First-principles data

Mo24Se31 in #2; DFT (r2SCAN); net magnetization 0.0 μB per atom